Formula & Space group & Case & Theory & Remark & Result \\
\hline
magnesium mercury selenide (Mg2HgSe3) & #9 & (010) surface & r2SCAN+rVV10 & - & E_surf 0.47 J/m2 \\
Na3PSe4 & #114 & - & r2SCAN+rVV10 & - & bulk modulus 25 GPa \\
CuAuAs2Te2 & #14 & - & HSE06 & - & calculated E_gap 0.64 eV \\
NdCrOS2 & #12 & - & r2SCAN & 4f moments left out; the magnetic order is undecided & site magnetic moment (max.) 2.77 μ_B; μ0M 0.41 T; ferromagnetic stabilization energy relative to the lowest competing magnetic order 0.0 meV per magnetic atom \\